{"formula": "Sc3SeTe", "sg": "P21/m, No. 11", "xc": "DFT (PBEsol)", "volume [Å³ per atom]": 22}
{"formula": "Al2As7In5", "sg": "I-4m2, No. 119", "case": "Ti on the In site (site 3 of 3), 1 out of 10", "xc": "DFT (r2SCAN)", "net spin moment of the cell [μB]": 1, "largest spin moment on one atom [μB]": 0.875}
{"formula": "CaS4Sn3", "sg": "Cmmm, No. 65", "case": "P on the S site (next to 2 Ca and 4 Sn), 1 out of 16", "xc": "DFT (r2SCAN)", "remark": "doubtful: the cells may differ in a second way, such as a distortion that only some of them made, so their differences needn't come from the stated change", "lattice constant a [Å]": 8.330, "change in volume per atom [%]": 0.359}
{"formula": "BiMg3Y4 (10-10)", "sg": "R-3m, No. 166", "case": "7.7 Å thick film", "xc": "r²SCAN+SOC", "remark": "doubtful: it includes the strain energy of another functional's geometry", "surface energy [J/m²]": 1.0}
{"formula": "chalcopyrite AlCuTe2", "case": "Mn on the Al site, 1 out of 10", "xc": "DFT (r2SCAN)", "remark": "doubtful", "substitution energy [eV]": 0.4}
{"formula": "Cd3Hg2S2Te8Zn5", "sg": "P1, No. 1", "xc": "DFT (r2SCAN)", "density [g/cm³]": 6.041, "mean distance to the nearest neighbour [Å]": 2.561, "lattice constant a [Å]": 6.193, "lattice constant b [Å]": 9.763, "lattice constant c [Å]": 9.776, "mean distance from Zn to its 4 nearest neighbours [Å]": 2.587}
{"formula": "SrBiAs", "sg": "Cmcm", "xc": "MACE-MPA-0 (machine-learned potential)", "shear modulus (Hill average) [GPa]": 15.89, "Young's modulus (Hill average) [GPa]": 41.20, "Poisson's ratio (Hill average)": 0.297, "longitudinal speed of sound in a polycrystal [km/s]": 2.873, "transverse speed of sound in a polycrystal [km/s]": 1.545, "elastic Debye temperature [K]": 163.7}
{"formula": "AcFeO6Pb2", "sg": "R3, No. 146", "case": "Ga on the Pb site (site 2 of 2), 1 out of 6", "xc": "hybrid DFT (HSE06)", "remark": "doubtful: the moment doesn't fit the electron count, so bands are partly filled on this k-mesh", "calculated widest gap near the Fermi level [eV]": 1.028, "calculated gap between filled and empty levels [eV]": 0.000, "net spin moment of the cell [μB]": 14.5, "largest spin moment on one atom [μB]": 4.186}
{"formula": "RuCoNi2", "sg": "R-3m", "xc": "DFT (r2SCAN)", "density of states within about 0.2 eV of the Fermi level [states/eV per atom]": 1.199, "mean Fermi velocity [10⁵ m/s]": 3.204, "spin polarisation near the Fermi level [%]": -33.02, "largest spin moment on one atom [μB]": 1.966}
{"formula": "Ca3MgSr", "sg": "Pm-3m, No. 221", "case": "Zn on the Mg site, 1 out of 6", "xc": "DFT (r2SCAN)", "density of states within about 0.4 eV of the Fermi level [states/eV per atom]": 0.989}
{"formula": "AlGa2NP2", "sg": "I-4m2, No. 119", "xc": "DFT (PBEsol)", "bulk modulus [GPa]": 105}
{"formula": "CaLa2Mg (1 1 0)", "sg": "P4/mmm, No. 123", "case": "11.3 Å thick film", "xc": "WC", "remark": "doubtful: it includes the strain energy of another functional's geometry", "surface energy [J/m²]": 0.9}
{"formula": "LaRhPdIn2", "sg": "P4/nmm", "xc": "r²SCAN+rVV10", "formation energy [eV per atom]": -0.7}
{"formula": "MgSn2O5", "sg": "Cmc21", "xc": "RS-DDH", "calculated widest gap near the Fermi level [eV]": 4.692, "calculated gap between filled and empty levels [eV]": 4.692}
{"formula": "In4Al2NP5", "sg": "Pm", "case": "Ge substituting for P (site 4 of 5), 1 in 10", "xc": "hybrid DFT (HSE06)", "remark": "doubtful", "net spin moment of the cell [μB]": 0.250, "largest spin moment on one atom [μB]": 0.063}
{"formula": "Au2BaS2Se2Sn", "sg": "C2, No. 5", "xc": "hybrid DFT (HSE06)", "mean distance from S to its 2 nearest neighbours [Å]": 2.376, "mean distance from Se to its 2 nearest neighbours [Å]": 2.492}
{"formula": "CoRu2 (11-20)", "sg": "P-6m2, No. 187", "case": "7.9 Å thick film", "xc": "BLYP", "remark": "doubtful: it includes the strain energy of another functional's geometry", "surface energy [J/m²]": 2.4}
{"formula": "Cd3S4Te2Zn3", "sg": "Cm, No. 8", "case": "neutral Te-on-Zn antisite defect (site 1 of 3), supercell size: 36 atoms", "xc": "HISS+SOC", "calculated widest gap near the Fermi level [eV]": 1.627, "calculated gap between filled and empty levels [eV]": 1.627}
{"formula": "BBe2H3O5", "sg": "P1, No. 1", "xc": "r²SCAN+D3(BJ)", "volume [Å³ per atom]": 8}
{"formula": "IrMg3Pt2Y3", "sg": "P31m, No. 157", "case": "neutral N interstitial, supercell size: 27 atoms", "xc": "DFT (LDA)", "density of states within about 0.4 eV of the Fermi level [states/eV per atom]": 0.571}
{"formula": "Se4SnZr", "sg": "P21/m, No. 11", "case": "freestanding sheet, number of layers: 1", "xc": "DFT (LDA)", "electron effective mass [electron masses]": 0.54}
{"formula": "Li3Tl", "sg": "Fm-3m", "case": "Ge substituting for Tl, 1 in 8", "xc": "DFT (r2SCAN)", "substitution energy [eV]": -0.3}
{"formula": "C4HfNb5", "sg": "C2/m, No. 12", "xc": "r²SCAN+SOC", "formation energy [eV per atom]": -0.7}
{"formula": "Se2Te", "case": "P on the Se site in a sheet, 1 out of 24", "xc": "hybrid DFT (HSE06)", "ionization energy [eV]": 5.9}
{"formula": "CuF3Na (0 0 1)", "sg": "Pnma, No. 62", "case": "10.7 Å thick film", "xc": "PBEsol+U", "remark": "doubtful: the run may have ended in a false, metastable or unconverged electronic or spin state", "largest spin moment on one atom [μB]": 0.000}
{"formula": "MnRh3Zr4", "sg": "P4/mmm, No. 123", "xc": "MACE-MPA-0 (machine-learned potential)", "lowest optical phonon at the zone centre (negative if imaginary) [cm⁻¹]": 50.11}
{"formula": "stannite Cu2ZnGeS4", "sg": "I-42m", "case": "Fe substituting for Cu, 1 in 10", "xc": "hybrid DFT (HSE06)", "calculated gap between filled and empty levels [eV]": 0.946, "net spin moment of the cell [μB]": 3, "largest spin moment on one atom [μB]": 2.773}
{"formula": "CaTi2O4-type Fe3O4", "case": "As on the O site (site 2 of 3), 1 out of 24", "xc": "DFT (r2SCAN)", "largest spin moment on one atom [μB]": 3.882}
{"formula": "Al2C4Hf5Nb", "sg": "P3m1, No. 156", "case": "neutral missing Hf atom (site 3 of 5), supercell size: 36 atoms", "xc": "DFT (PBEsol)", "density of states within about 0.4 eV of the Fermi level [states/eV per atom]": 0.320}
{"formula": "Se3V2", "sg": "Cm, No. 8", "case": "Mn on the vanadium site (site 2 of 3), 1 out of 12", "xc": "DFT (r2SCAN)", "remark": "doubtful: the cells may be in different spin or electronic states, so their differences needn't come from the stated change", "substitution energy [eV]": -4.6}
{"formula": "Co2PdSc3 (1 1 0)", "sg": "P4/mmm, No. 123", "case": "8.9 Å thick film", "xc": "DFT (LDA)", "work function [eV]": 3.6}
{"formula": "Cu2S3SeSnZn", "sg": "P1, No. 1", "case": "O on the S site (site 2 of 3), 1 out of 12", "xc": "HISS", "remark": "doubtful: the cell isn't fully relaxed", "calculated widest gap near the Fermi level [eV]": 1.946, "calculated gap between filled and empty levels [eV]": 1.946}